First-principles data

| crystal | method | remark | result |
|---|---|---|---|
| Mg/Ta(110) (single adatom) | RPBE | the same calculation in r2SCAN+rVV10 missed its lab check on barriers | minimum activation energy for surface diffusion by hopping 0.102 eV |
| B/Rh(111) (single adatom) | r2SCAN+rVV10 | this method missed its lab check on barriers; the slab's magnetism may be an artefact | minimum activation energy for surface diffusion by hopping 0.495 eV |
| a single Co adatom on Cu(111) with a quarter monolayer of N | r2SCAN+rVV10 | not checked against measurements; the adatom is metastable, as it's lower once it enters or rearranges the surface; it may sink or react before it hops; functionals disagree on its spin; the added element's arrangement is assumed | minimum activation energy for surface diffusion by hopping 0.848 eV |
| a single Rh adatom on W(100) | DFT (PBEsol) | the same calculation in r2SCAN+rVV10 missed its lab check on barriers | minimum activation energy for surface diffusion by hopping 1.150 eV; ΔE$_{hop}$, second easiest direction 1.289 eV; energy barrier for the exchange mechanism with a surface atom 1.420 eV |